Crystal, Space group, System, measured, Theory, Remark, Result
Sn₅(PO₄)₆, No. 148, -, -, r2SCAN meta-GGA, -, orientationally averaged clamped-ion permittivity 2.93
2H-CuGaO₂, No. 194, -, -, r2SCAN meta-GGA, -, lattice dilation term of the bandgap temperature coefficient at 300 K -0.09 meV/K; ΔEg from zero-point lattice expansion -42 meV; band gap shift at 300 K due to zero-point and thermal lattice expansion -54 meV
Cu4TiTe4, I-42m, holes, -, HSE06 with spin–orbit coupling, -, Seebeck coefficient at 900 K and a carrier concentration of 1e+18 cm⁻³ 722 μV K⁻¹; Seebeck coefficient at 900 K and a carrier concentration of 1e+19 cm⁻³ 525 μV K⁻¹; Seebeck coefficient at 900 K and a carrier concentration of 1e+20 cm⁻³ 333 μV K⁻¹; Seebeck coefficient at 900 K and a carrier concentration of 1e+21 cm⁻³ 167 μV K⁻¹
BaMn(PO4)2, P-3, -, -, r2SCAN+U, -, "high-frequency edge of the phonon DOS 1145 cm^-1; mean phonon frequency 482 cm^-1; first-moment Debye temperature 924 K; largest phonon band gap 283 cm^-1; zero-point energy (ZPE) 89.6 meV/atom; constant-volume specific heat (Cv, 298 K) 0.515 J/g·K"
BaHfV2O8, P-3m1, holes, -, r2SCAN with spin–orbit coupling, -, maximum power factor per unit relaxation time (PF/τ) at 300 K 8.2 ×10¹⁰ W/(m K² s); maximum power factor per unit relaxation time (PF/τ) at 600 K 24 ×10¹⁰ W/(m K² s); maximum power factor per unit relaxation time (PF/τ) at 900 K 34 ×10¹⁰ W/(m K² s)
Ca4Bi2O9, P-3c1, -, -, r2SCAN meta-GGA, -, directionally averaged linear thermal expansion coefficient αL at 1000 K 10.3 ppm/K; directionally averaged linear thermal expansion coefficient αL at 1300 K 10.4 ppm/K
LuB₂C₂, No. 127, holes in the valence band, -, HSE06 with spin–orbit coupling, -, Seebeck coefficient at 600 K and a carrier concentration of 1e+18 cm⁻³ -8 μV K⁻¹; Seebeck coefficient at 600 K and a carrier concentration of 1e+19 cm⁻³ -8 μV K⁻¹; Seebeck coefficient at 600 K and a carrier concentration of 1e+20 cm⁻³ -7 μV K⁻¹; Seebeck coefficient at 600 K and a carrier concentration of 1e+21 cm⁻³ -7 μV K⁻¹
La2ThS5, Pnma, -, -, r2SCAN meta-GGA, -, volume 24.4 Å3/atom
BiCuP2Se6, R-3, -, -, r2SCAN+rVV10, without LO-TO splitting, maximum zone-center phonon frequency (no LO-TO splitting) 449 cm^-1
LiBa₄CuO₄(CO₃)₂, No. 121, electrons as charge carriers, -, HSE06 with spin–orbit coupling, -, Seebeck coefficient at 300 K and a carrier concentration of 1e+18 cm⁻³ -622 μV K⁻¹; Seebeck coefficient at 300 K and a carrier concentration of 1e+19 cm⁻³ -424 μV K⁻¹; Seebeck coefficient at 300 K and a carrier concentration of 1e+20 cm⁻³ -226 μV K⁻¹; Seebeck coefficient at 300 K and a carrier concentration of 1e+21 cm⁻³ -51 μV K⁻¹
BeS, No. 186, -, "BeS (ZnS type, F-43m): density = 2.36 g/cm³; BeS (zincblende, F-43m): cohesive energy = 200.8 kcal/mol", r2SCAN meta-GGA, -, E_above_hull 0.0 meV/atom; cohesive energy per atom 4.60 eV per atom; D_calc 2.36 g/cc
CaB₃O₃(OH)₅·H₂O, No. 2, -, -, r2SCAN+rVV10 and r2SCAN, -, electron polaron coupling constant α 2.27; electron-polaron binding energy Eb 195 meV; electron polaron effective mass 0.96 mₑ; ⟨ħω_LO⟩ 83 meV
Ba2Cu2TeSF2, P4mm, -, -, r2SCAN meta-GGA, -, bulk modulus (K) 58 GPa
ZrO(SeO₄), No. 15, -, -, HSE06 hybrid DFT, -, clamped-ion dielectric permittivity ε(∞) 3.23; refractive index (RI) 1.80; double refraction 0.250; optical reflectivity at photon energies below Eg 0.081; optical polarizability 10.6 Å³ per formula unit
ordered Mg₀.₅Zn₀.₅S, No. 122, -, -, r2SCAN meta-GGA, -, position of the strongest Raman peak 146 cm^-1; percent area of the most intense Raman band 40; differential Raman cross section per unit volume of the strongest line 19 ×10⁻⁹ per cm per sr; total Raman scattering efficiency 47 ×10⁻⁹ per cm per sr; orientationally averaged clamped-ion permittivity 4.50
HgGa₄As₄S, No. 160, at 300 kelvin, -, r2SCAN meta-GGA, -, force from third-order IFCs as % of that from second-order IFCs at classical thermal displacements 17; percent of heat-carrying phonon scattering due to four-phonon processes 17; coherence contribution to lattice thermal conductivity in percent 2